When trigonal In4Al2NAs5 (space group P3m1) is calculated with DFT-PBEsol, the mean atomic volume is 24.1 A^3/atom. When Si9C7 (space group R3m) (at 1 GPa) is calculated with r2SCAN+rVV10, the mean atomic volume is 11.3 A^3/atom.